Computed values

Calculations on zincblende BP (ε_biax = +1.5% in the (110) plane) with r2SCAN meta-GGA yield a hole mass (harmonic mean over directions) of 0.271 m_e, an energy relative to the unstrained cell of 7.000 meV/atom and a mean in-plane stress, positive in tension of 6.422 GPa.
With DFT (PBEsol), we obtain for Sc3AlN4 (No. 139) (remark: doubtful: the gap is so narrow that the bands may be inverted) a hole mass (harmonic mean over directions) of 0.310 m_e.
With DFT (PBE), we obtain for B1 LiF (remark: doubtful) a hole mass (harmonic mean over directions) of 2.394 m_e.
Calculations on MgZn2Se2Te (P3m1) with DFT (PBEsol) yield a hole mass (harmonic mean over directions) of 0.243 m_e, a shear modulus (Hill average) of 19.94 GPa, a Young's modulus (Hill average) of 53.12 GPa, an elastic constant C11 of 86.72 GPa and an elastic constant C12 of 38.21 GPa.
With DFT-LDA, we obtain for CdS (No. 186) (lattice fixed to that of CdSe) a hole mass (harmonic mean over directions) of 0.256 m_e. Measurements on unstrained CdS (wurtzite, P63mc) find a hole mass of 0.8 m_e.
Calculations on MgZnO2 (No. 187) (ε_biax = -3% in the (0001) plane) with r2SCAN+D3(BJ) yield a hole mass (harmonic mean over directions) of 1.020 m_e.
Calculations on zincblende ZnS (No. 216) (at a pressure of 4.5 GPa) with PW91 yield a hole mass (harmonic mean over directions) of 0.373 m_e. In experiments on ZnS (zincblende, F-43m) at ambient pressure, the hole mass is 0.59 m_e (300 K).
Calculations on InAlSb2 (No. 156) with DFT (PBEsol) yield a hole mass (harmonic mean over directions) of 0.085 m_e.
With AM05, we obtain for KN3 (R-3m) a hole mass (harmonic mean over directions) of 2.379 m_e.
With DFT-LDA, we obtain for GaAlP2 (P-4m2) a hole mass (harmonic mean over directions) of 0.267 m_e.
Calculations on B1 CaS (at a pressure of 4 GPa) with DFT-LDA yield a hole mass (harmonic mean over directions) of 0.429 m_e.
Calculations on half-Heusler HfPdSn with DFT-LDA yield a hole mass (harmonic mean over directions) of 0.511 m_e.
With DFT (PBEsol), we obtain for alpha-quartz SiO2 (P3121) (-1% biaxial strain in the (0001) plane) (remark: doubtful) a hole mass (harmonic mean over directions) of 3.309 m_e.
Calculations on rutile SnO2 (P42/mnm) (at 3 GPa) with vdW-DF-cx yield a hole mass (harmonic mean over directions) of 1.447 m_e.
Calculations on NaNCO (R3m) (-1% biaxial strain in the (0001) plane) with r2SCAN meta-GGA yield a hole mass (harmonic mean over directions) of 2.276 m_e, an energy relative to the unstrained cell of 0.577 meV/atom and a mean in-plane stress, positive in tension of -0.467 GPa.
Calculations on Ba3CdF8 (No. 221) with DFT (PBEsol) (remark: doubtful) yield a hole mass (harmonic mean over directions) of 3.300 m_e.
Calculations on LiYS2 (R-3m) with DFT (PBEsol) yield a hole mass (harmonic mean over directions) of 0.856 m_e, a shear modulus (Hill average) of 32.71 GPa, a Young's modulus (Hill average) of 81.28 GPa, an elastic constant C11 of 120.1 GPa and an elastic constant C12 of 33.07 GPa.
With r2SCAN meta-GGA, we obtain for matlockite (PbFCl) (remark: doubtful) a hole mass (harmonic mean over directions) of 1.492 m_e.
With non-SCC DFTB (tight binding), we obtain for wurtzite BN ([11-20], [0001] shear strain component = +1.5%) a hole mass (harmonic mean over directions) of 0.800 m_e, an energy relative to the unstrained cell of 1.256 meV/atom and a shear stress of 4.211 GPa.
With r2SCAN meta-GGA, we obtain for BaSrMg4Sb4 (No. 12) a hole mass (harmonic mean over directions) of 0.258 m_e.
Calculations on ZrSiC2 (R3m) (+2.25% uniaxial strain along [0001]) with PBEsol+SOC yield a hole mass (harmonic mean over directions) of 0.717 m_e.
With MS2, we obtain for MgZnSe2 (No. 156) (+2% (0001) biaxial strain, out-of-plane dimension fixed) a hole mass (harmonic mean over directions) of 0.391 m_e.
Calculations on ZnSiN2 (No. 166) (ε_biax = +0.8% in the (0001) plane) with DFT (PBEsol) yield a hole mass (harmonic mean over directions) of 0.671 m_e, a shear modulus (Hill average) of 122.2 GPa, a Young's modulus (Hill average) of 313.3 GPa, an elastic constant C11 of 515.1 GPa and an elastic constant C12 of 125.4 GPa.
Calculations on alpha-B6O (ε_biax = -2% in the (0001) plane) with LAK (remark: doubtful) yield a hole mass (harmonic mean over directions) of 0.544 m_e.